rutile tin dioxide, Sb_Sn–Al_Sn center, charge +1, spin 1/2, about C1 symmetry, nucleus: Sb with 6 O at 1.99 to 2.02 Å, part of the defect, 4.14 Å from the atom with the most spin; PBEsol on HSE06 geometries; quadrupole coupling eQVzz/h of ¹²¹Sb: -55.8 MHz; net spin on the atom (in its Voronoi cell): -0.001 electrons